PBE+D3(BJ) run on Cu3Sn [No. 194] finished: density of states within about 0.4 eV of the Fermi level = 0.262 states/eV per atom
DFT-PBEsol run on PdIrCo3 [No. 10] finished: mean distance from Ir to its 12 nearest neighbours = 2.603 Å, mean distance from Pd to its 12 nearest neighbours = 2.614 Å